DFT results

glassy La₂Si₂O₇, reaction La-O + HCl → La-Cl + H-O of one molecule with one La-O bond, at one 2.43 Å bond picked for a low transition state, with the attacked La bonded to 9 O, and the leaving O to 1 Si and 2 La at angles of 103° and 110° to the bond, before the molecule comes by r²SCAN+rVV10 (remark: a learned potential made the glass) => Bader charge on the attacked La atom 2.23 e, AIM charge on the departing oxygen atom -1.54 e